Simulation summary

[r2SCAN meta-GGA] (110) MgZn2Te3 surface in C222_1, d_slab = 11.8 Å: calculated band gap = 2.45 eV
[HSE06 hybrid DFT] CSi3 in Pmmn: calculated band gap = 0.00 eV
[r2SCAN meta-GGA] Fr2Na3I5 in C2/m: calculated band gap = 3.97 eV
[AM05] CoNiSnSb in Pmma: calculated band gap = 0.00 eV
[HSE06 hybrid DFT] PtNiSb4 in P2/m: calculated band gap = 0.00 eV
[DFT (PBEsol)] NbAu4Ag in P4/mmm: calculated band gap = 0.00 eV
[HSE06 hybrid DFT] Y2ZrZn3 in P-3m1, (10-10) surface, 16.8 Å film: calculated band gap = 0.00 eV
[HSEsol] (100) Li4CuNCl2 surface in Immm, d_slab = 9.0 Å: calculated band gap = 0.60 eV
[optB88-vdW] delta-Pd2Al3: calculated band gap = 0.00 eV
[vdW-DF-cx] CdZn2S3 in Imm2: calculated band gap = 1.52 eV
[HSE06 hybrid DFT] (11-20) Y2PdAs2 surface in P6_3mc, d_slab = 4.2 Å: calculated band gap = 1.29 eV
[DFT-LDA] Ta2ReS5Se in Cm: calculated band gap = 0.00 eV
[HSE06 hybrid DFT] (100) NbCu2 surface in I4/mmm, d_slab = 8.1 Å: calculated band gap = 0.00 eV
[r2SCAN-L] ordered Mo2.5W0.5Si in P-4m2: calculated band gap = 0.00 eV
[DFT (PBEsol)] (100) Sc2Au2Zn3 surface in C2/m, d_slab = 4.4 Å: calculated band gap = 0.00 eV
[GW (G0W0@PBE)] ordered Si0.5Ge0.5C in P-4m2: calculated band gap = 2.11 eV